{"formula": "O4SnTi(100) surface", "sg": "I-4m2", "case": "5.7 Å film", "xc": "r²SCAN", "remark": "doubtful: it includes the strain energy of another functional's geometry", "E_surf [J m-2]": 0.91}
{"formula": "CoH6VZr2", "sg": "Amm2", "xc": "MACE-MPA-0 (machine-learned potential)", "formation enthalpy [eV atom⁻¹]": -0.40}
{"formula": "GeO8Sn3", "sg": "Pmmm", "xc": "LAK", "computed energy gap [eV]": 1.35}
{"formula": "Cr2GeSiTe6", "sg": "R3", "case": "ultrathin sheet, 1 layer", "xc": "MACE-MPA-0+D3(BJ) (machine-learned potential)", "formation enthalpy [eV atom⁻¹]": -0.07}
{"formula": "CaF2-type cobalt disilicide(111) surface", "case": "9.3 Å film", "xc": "PBE", "E_surf [J m-2]": 1.52}
{"formula": "elemental silver(111) surface", "sg": "Fm-3m", "case": "4.8 Å film", "xc": "PBE", "mean NN distance [Å]": 2.930, "separation of the film's two opposite outermost atomic planes [Å]": 2.431, "minimum atomic pair distance r_min [Å]": 2.930}
{"formula": "Bi3Sb3Se4S2", "sg": "P3m1", "case": "neutral Sb vacancy (site 3 of 3), 36-atom cell, from the pure elements", "xc": "PET-OMat-S (machine-learned potential)", "remark": "doubtful: it includes the strain energy of another functional's geometry", "formation energy [eV]": 0.50}
{"formula": "O4RuW(100) surface", "sg": "P-421m", "case": "9.5 Å film", "xc": "PBEsol", "IP [eV]": 5.62}